DFT results

monoclinic hafnium(IV) oxide, (S$_{\mathrm{O}}$ + Cu$_{\mathrm{i}}$) complex / HSE06 (remark: S_O–Cu_i(+6) may not be converged; a level of S_O–Cu_i may be missing) / pairing energy for (S$_{\mathrm{O}}$–Cu$_{\mathrm{i}}$)$^{6+}$ formed from S$_{\mathrm{O}}^{4+}$ + Cu$_{\mathrm{i}}^{2+}$ (energy cost of separating the pair) -1.39 eV